DFT results

crystal & method & remark & activation energy from the adsorbed reactant [eV] \\
\hline
P2* ⟶ 2 P* on RuAl(100) with Al termination & rev-vdW-DF2 & this method missed its lab check & 0.08 \\